Crystal; Symmetry; Theory; Formation energy from the elements [eV/atom]
Ag5BrF4; R-3m; r²SCAN+rVV10; -1.02
RbPt2B (rubidium platinum boride); P4/mmm; GGA-PBEsol; -0.15
Ba4LaSbTe4; I4/mmm; r²SCAN+rVV10; -1.94
K-Mg-Pd compound K2MgPd2; P21/m; r²SCAN; -0.29
RbGeBr3; R3m; r²SCAN+rVV10; -1.17
Na2AlO2 (sodium aluminum oxide); R-3m; GGA-PBEsol; -1.95
YbFeRuP2; I-4m2; r²SCAN; -0.92
Cs4ZnGe3Cl12; R3m; r²SCAN+rVV10; -1.65
KVOF4; P21/c; r²SCAN+rVV10; -3.09
TaVC2; R-3m; GGA-PBEsol; -0.57
LaCoSn2; Cmcm; r²SCAN; -0.52
SrBi; Pm-3m; LDA; -0.82
Rb3Lu(PO4)2; P-3; r²SCAN; -2.79
ZrAl4C4; P-3m1; r²SCAN; -0.39
CaY2Te3 (calcium yttrium telluride); C2/m; r²SCAN+rVV10; -1.66
Th2Pd2P; I4/mmm; r²SCAN+rVV10; -1.21
Po2TeO6; P-3m1; r²SCAN; -0.88
3C-BaOsO3; -; r²SCAN; -1.90
Nb3HTe2; Imm2; r²SCAN+rVV10; -0.33
Sc2Hf3Ti7N12 (scandium hafnium titanium nitride); P4/mmm; r²SCAN; -1.95
LiNi2O4 (lithium nickel oxide); Imma; r²SCAN+U; -1.23
BaSnBr3F; P21/m; r²SCAN+rVV10; -2.08
CaTiOF4; Cc; r²SCAN; -3.85
AcBO3; R3m; r²SCAN; -3.30